DFT results

a-InGaO (In:Ga = 1:1), O atom (bonded to 1 In and 2 Ga; 3.22 Å from the defect) at interstitial H (charge +1; as a hydroxyl; nearest metals Ga at 2.4 Å, Ga at 2.5 Å, Ga at 2.5 Å, Ga at 2.6 Å and In at 3.2 Å); r2SCAN (remark: not checked against measurements; a learned potential made the glass; without the cell's charged background, about 0.2 eV higher per unit of positive charge; with the core hole its sign may differ); O 1s binding energy shift without final-state effects, relative to the O average in the defect-free film -0.28 eV; O 1s binding energy shift without final-state effects, relative to the same atom in the absence of the defect 0.00 eV
reaction Rh(EtCp)* + O* → Rh(cyclo[C(CHCH3)CHCHCHCH])* + OH* on Rh(100); RPBE//rev-vdW-DF2 (remark: this method puts whole depositions too far uphill; an adsorbate's ring lies on the surface, and has nearly left its metal); reaction energy E_rxn, non-interacting separate adsorbates 0.00 eV
zinc-blende GaP (F-43m), Nb_Ga; HSE06; zero-phonon line (ZPL) for electron capture at q = +1 1.74 eV; relaxation energy for electron capture in charge state +1 0.15 eV; avg. phonon energy (e⁻ capture at q = +1) 33 meV; lower limit on the Huang–Rhys factor for electron capture by a center of charge +1 4.4; classical CC-diagram barrier to nonradiative electron trapping by a defect of charge +1 4.28 eV; emission peak energy for radiative electron capture in charge state +1 1.59 eV
Pt(111), with a quarter layer of O in fcc hollows (2×2), Cl atom (bonded to Pt of the surface) of reacted SiMe3Cl (split into C3H9Si (on O) and Cl (on Pt)), coverage 0.94 per nm²; RPBE ΔSCF on r2SCAN+rVV10 geometries (remark: its lab check passed, but had no case like this; other products may be lower); E_B(Cl 2p3/2) (E_F = 0, calibrated to one experimental line) 196.90 eV
HCHO* → CH2* + O* over Mo(110) carrying 1.1 PhMe/nm², surface cell area 1.75 nm²; harmonic transition-state theory on rev-vdW-DF2 (remark: this method missed its lab check on clean surfaces' barriers; any barrier to entering the layer is left out); base-10 logarithm of the reaction probability per incident gas molecule at 300 °C, if not blocked by the layer 0.0
bare (10-10)-oriented AlN surface, ordered monolayer of C6H6O (R-OH → RO* + H*, R = phenyl, H* on a surface anion), packing density 2.59 molecules/nm², 2 per supercell; rev-vdW-DF2 (remark: this kind of calculation missed its lab check); ML thickness (top atom of uncoated substrate to top atom of film, leaving out H) 3.7 Å
cadmoselite (CdSe), Sc_Cd; DD-RSH-CAM (remark: a further charge may be stable; this method missed its lab check); upper limit of the stable charge-state range 1 e; lowest stable charge state 0.00 e
beta-Si3N4, Cd_Si, defect charge -2, conc. 1E20 cm-3, w/o free-carrier scattering, directional avg.; r2SCAN + T-matrix and Boltzmann transport (remark: this method missed its lab check on dopants that give free carriers; the defect's scattering is probably a little low; this method makes the pure crystal's conductivity far too high); lattice thermal conductivity (LTC) at T = 200 K 67.5 W m⁻¹ K⁻¹; lattice thermal conductivity (LTC) at T = 400 K 45.5 W m⁻¹ K⁻¹; lattice thermal conductivity (LTC) at T = 600 K 35.4 W m⁻¹ K⁻¹
the gas-phase dissociative ionization e⁻ + Sn(hmds)(OH) → Sn(hmds) + OH⁺ + 2 e⁻, hmds: bis(trimethylsilyl)amido; B2GP-PLYP-D3(BJ)//ωB97X-D3(BJ) (remark: not checked against measurements); 0 K thermochemical threshold energy 16.93 eV
alpha-quartz SiO2 (P3221), S on O's site next to Sn on Si's site, charge -1, spin 1/2, about C1 symmetry, nucleus: O with 1 Si at 1.59 Å and 1 Sn at 2.01 Å, 2.01 Å from the atom with the most spin; r2SCAN on HSE06 geometries (remark: in a test radical the isotropic part was over 25% off the all-electron value); ¹⁷O A_iso -115 MHz; axial component of the ¹⁷O hyperfine tensor, (A∥ − A_iso)/2 -25.0 MHz
alpha-Al2O3 (R-3c), Ga on Al's site next to Ge on Al's site, charge 0, spin 1/2, about C3 symmetry, nucleus: Al with 6 O at 1.84 to 1.98 Å, 3.59 Å from the atom with the most spin, mean of 3 alike; r2SCAN on HSE06 geometries (remark: this charge is never the stable one; the isotropic part lacks core polarization); ²⁷Al isotropic hyperfine coupling constant 6.78 MHz; axial part b of the aluminum-27 hyperfine interaction (A∥ = A_iso + 2b) 0.59 MHz
monoclinic ZrO2 (P21/c), C on O's site next to Nb on Zr's site, charge -2, spin 1/2, on the O site with 4 Zr at a mean 2.21 Å, about C1 symmetry, nucleus: Nb with 1 C at 2.02 Å and 6 O at 2.10 to 2.33 Å, part of the defect and with the most spin; HSE06 (remark: transition-metal guests' couplings missed their lab check; much of the isotropic part may be the PAW potential's error; the PAW potential put a test molecule's isotropic part far off; the orbital term is left out, and may be large); isotropic part of the ⁹³Nb hyperfine tensor -281 MHz
ordered Hf0.5Zr0.5O2 (Pc), nearest-neighbor La_Zr–Ti_Hf pair, polar orthorhombic phase, Hf and Zr in alternate (001) planes, charge -2, spin 1/2, about C1 symmetry, nucleus: La with 8 O at 2.21 to 2.83 Å, part of the defect, 3.58 Å from the atom with the most spin; r2SCAN on HSE06 geometries (remark: hardly checked against measurements for such a metal; the isotropic part lacks core polarization); isotropic hyperfine constant a_iso of ¹³⁹La -5.08 MHz; axial component T of the ¹³⁹La A-tensor (A∥ = a_iso + 2T) 0.35 MHz
NiSi2 (Fm-3m), C migration by the interstitial mechanism, under 1 bar each of CH4 and H2, as if the solution stayed dilute and no compound formed; RPBE + harmonic transition-state theory on rescaled r2SCAN geometries and vibrations (remark: not checked against measurements); log10 P (permeability in atoms/m/s, T = 100 °C) -35.1; log10 P (permeability in atoms/m/s, T = 400 °C) -6.9; log10 P (permeability in atoms/m/s, T = 800 °C) 6.4
ordered Mg0.125Zn0.875Se (F-43m), Na_Zn, ordered alloy, 24g site, 4 Se neighbours at a mean 2.46 Å; r2SCAN; minimum Na–Se interatomic distance in charge state 0 2.63 Å; Na off-site displacement, q = 0 0.11 Å
CoSi2 (Fm-3m), randomly distributed Ag_Co substitutional defects, 12.1 defects per 100 lattice sites, i.e. 36% of the Co sublattice; PBEsol; density of states at the Fermi level 0.28 states/(eV atom)